At the r2SCAN+DMFT on the frontier bands at 600 K level, orthorhombic MoOCl₂ (molybdenum oxydichloride) (#71) shows an instantaneous local moment along one axis by DMFT on the frontier bands of 1.3 μB.
According to r2SCAN+DMFT on the frontier bands at 600 K, orthorhombic MoAsO₄ (#33) (bands: r2scan, kelvin: 600) has an instantaneous local moment along one axis by DMFT on the frontier bands of 0.98 μB.
According to r2SCAN+DMFT on the frontier bands at 600 K, cubic AcRuO₃ (#221) (bands: r2scan, kelvin: 600) has an instantaneous local moment along one axis by DMFT on the frontier bands of 1.01 μB.
According to r2SCAN+DMFT on the frontier bands at 600 K, tetragonal MgTi₂O₄ (#88) has an instantaneous local moment along one axis by DMFT on the frontier bands of 1 μB.